First-principles data

When Sc6In2O (P-3m1) is calculated with r²SCAN+rVV10, the bulk modulus B_0 is 83 GPa.
We ran r2SCAN on tetragonal Sm2ErGa2 (P4/mbm) and found that its bulk modulus B_0 is 64 GPa.
When trigonal Bi4MgTe7 (P-3m1) is calculated with r²SCAN+rVV10, the bulk modulus B_0 is 31 GPa.
When orthorhombic Sc2MgHf (Pmm2) is calculated with PBEsol, the bulk modulus B_0 is 63 GPa.
When calcium-ferrite-type CaCo2O4 is calculated with r2SCAN, the bulk modulus B_0 is 217 GPa.
We ran r2SCAN on hexagonal Dy2InTe (P6_3/mmc) and found that its bulk modulus B_0 is 57 GPa.
We ran r2SCAN on L10 FeNi (P4/mmm) and found that its bulk modulus B_0 is 196 GPa.
When trigonal Hf3Mn8Al (P3m1) is calculated with r2SCAN, the bulk modulus B_0 is 85 GPa.
We ran r2SCAN on monoclinic Zr4BN (P2/m) and found that its bulk modulus B_0 is 121 GPa.
We ran r²SCAN+rVV10 on PbTi2O5 (Pmmn) and found that its bulk modulus B_0 is 57 GPa.
When NdNi4Si (Cmmm) is calculated with r2SCAN, the bulk modulus B_0 is 159 GPa.
We ran r2SCAN on Pt8Ga (I4/mmm) and found that its bulk modulus B_0 is 260 GPa.
We ran r2SCAN on orthorhombic MgPt3O6 (Cmmm) and found that its bulk modulus B_0 is 212 GPa.
We ran r2SCAN on trigonal Ba3Sc2WO9 (P-3m1) and found that its bulk modulus B_0 is 143 GPa.
When trigonal Co2AlSi2 (P-3m1) is calculated with LDA, the bulk modulus B_0 is 204 GPa.
When tetragonal BaLa2ZnS5 (I4/mcm) is calculated with r²SCAN+rVV10, the bulk modulus B_0 is 65 GPa.